Computed values

crystal & space group & functional & result \\
\hline
BaCaAu2As2 & P-3m1 & HSE06 & calculated band gap 0.00 eV \\
monoclinic Nb$_{2}$W$_{2}$Mo$_{3}$ & C2/m & r2SCAN & volume 16.3 Å³/atom \\
Tl2AgNbS4 & Fddd & HSE06 & calculated band gap 2.60 eV \\
triclinic AuAlTe$_{2}$ & P1 & r2SCAN+rVV10 & mean Bader basin volume (Au) 29.0 Å³; mean Bader basin volume (Al) 7.8 Å³; mean Bader basin volume (Te) 42.7 Å³ \\
monoclinic PtTe$_{2}$F & C2/m & r2SCAN+rVV10 & shear modulus 18.0 GPa; Young's modulus 46.9 GPa; Poisson ratio 0.30; density 8.63 g/cm³; hydrostatic bulk modulus 31.7 GPa; universal anisotropy index 6.8 \\
monoclinic AgBiO$_{2}$ & P2$_{1}$/m & r2SCAN+rVV10 shifted to the HSE06 gap & refractive index at long wavelengths 2.42; electronic permittivity 5.88; refractive index at 589 nm 2.56; birefringence at long wavelengths 0.136; birefringence at 589 nm 0.168; Abbe number 13 \\
PbInBrF2 & P21/m & r2SCAN+rVV10 shifted to the HSE06 gap & onset of direct absorption at 1 per μm 3.37 eV; calculated onset above band gap 0.16 eV; onset of direct absorption at 10 per μm 3.60 eV; direct absorption at 589 nm 0.00 per μm; efficiency of an ideal solar cell 0.5 μm thick by direct absorption 1.8 % \\
hexagonal Zr$_{5}$TiAl$_{3}$ & P6$_{3}$/mcm & r2SCAN & formation energy -0.38 eV/atom \\
tetragonal TlInNpCl$_{6}$ & P4$_{2}$nm & HSE06 & calculated band gap 2.15 eV \\
orthorhombic Y$_{3}$RhPt$_{2}$ZnSn$_{2}$ & Amm2 & r2SCAN & reflectance (450 nm) 48 %; reflectance (550 nm) 47 %; reflectance (633 nm) 46 %; reflectance (650 nm) 45 % \\
orthorhombic Y$_{3}$Pd$_{2}$Ag & Cmmm & r2SCAN & plasma frequency 5.58 eV; rms Fermi velocity 6.26 ×10⁵ m/s; resistivity times mean free path 10.3 ×10⁻¹⁶ Ω m²; lowest plasma frequency 5.19 eV; highest plasma frequency 5.80 eV; resistivity times mean free path along best axis 9.60 ×10⁻¹⁶ Ω m² \\
tetragonal Pd$_{2}$HfIn & P4/mmm & r2SCAN & interband ε2 (3 eV) 9.7; interband ε2 (5 eV) 12 \\